With scalar-relativistic ωB97M-V, we obtain for the palladium–iridium neutral-atom pair in isolation (lowest-energy state found, classical scattering from the repulsive branch, as a function of c.m. collision energy) (remark: not checked against measurements) a momentum-transfer cross section (at 100 eV) of 5.09 Å², a momentum-transfer cross section (at 300 eV) of 3.39 Å², a momentum-transfer cross section (at 1000 eV) of 2.03 Å² and a momentum-transfer cross section (at 3000 eV) of 1.15 Å².
Calculations on the carbon–nitrogen neutral-atom pair in isolation (lowest-energy state found, classical scattering from the repulsive branch, as a function of c.m. collision energy) with scalar-relativistic PBE0 (remark: not checked against measurements) yield a momentum-transfer cross section (at 100 eV) of 1.13 Å², a momentum-transfer cross section (at 300 eV) of 0.579 Å², a momentum-transfer cross section (at 1000 eV) of 0.204 Å² and a momentum-transfer cross section (at 3000 eV) of 0.0664 Å².
With scalar-relativistic LDA, we obtain for an isolated pair of neutral Sc and Ba atoms (lowest electronic state found, classical scattering by the repulsive part of the potential, by centre-of-mass energy) (remark: not checked against measurements) a momentum-transfer cross section (at 100 eV) of 4.81 Å², a momentum-transfer cross section (at 300 eV) of 2.90 Å², a momentum-transfer cross section (at 1000 eV) of 1.47 Å² and a momentum-transfer cross section (at 3000 eV) of 0.751 Å².
With scalar-relativistic r²SCAN, we obtain for the chlorine–hafnium neutral-atom pair in isolation (lowest-energy state found, classical scattering from the repulsive branch, as a function of c.m. collision energy) (remark: not checked against measurements) a momentum-transfer cross section (at 100 eV) of 4.14 Å², a momentum-transfer cross section (at 300 eV) of 2.54 Å², a momentum-transfer cross section (at 1000 eV) of 1.34 Å² and a momentum-transfer cross section (at 3000 eV) of 0.692 Å².
Calculations on the magnesium–iron neutral-atom pair in isolation (lowest-energy state found, classical scattering from the repulsive branch, as a function of c.m. collision energy) with scalar-relativistic r²SCAN (remark: not checked against measurements) yield a momentum-transfer cross section (at 100 eV) of 2.86 Å², a momentum-transfer cross section (at 300 eV) of 1.63 Å², a momentum-transfer cross section (at 1000 eV) of 0.751 Å² and a momentum-transfer cross section (at 3000 eV) of 0.345 Å².
With scalar-relativistic Hartree-Fock, we obtain for the cadmium–tin neutral-atom pair in isolation (lowest-energy state found, classical scattering from the repulsive branch, as a function of c.m. collision energy) (remark: not checked against measurements) a momentum-transfer cross section (at 100 eV) of 5.50 Å², a momentum-transfer cross section (at 300 eV) of 3.60 Å², a momentum-transfer cross section (at 1000 eV) of 2.00 Å² and a momentum-transfer cross section (at 3000 eV) of 1.09 Å².
Calculations on the chromium–manganese neutral-atom pair in isolation (lowest-energy state found, classical scattering from the repulsive branch, as a function of c.m. collision energy) with scalar-relativistic CCSD(T) (remark: not checked against measurements; less sure, as one determinant describes the pair poorly) yield a momentum-transfer cross section (at 100 eV) of 2.78 Å², a momentum-transfer cross section (at 300 eV) of 1.76 Å², a momentum-transfer cross section (at 1000 eV) of 0.989 Å² and a momentum-transfer cross section (at 3000 eV) of 0.510 Å².
With scalar-relativistic r²SCAN, we obtain for the arsenic–tantalum neutral-atom pair in isolation (lowest-energy state found, classical scattering from the repulsive branch, as a function of c.m. collision energy) (remark: not checked against measurements) a momentum-transfer cross section (at 100 eV) of 4.67 Å², a momentum-transfer cross section (at 300 eV) of 2.99 Å², a momentum-transfer cross section (at 1000 eV) of 1.68 Å² and a momentum-transfer cross section (at 3000 eV) of 0.947 Å².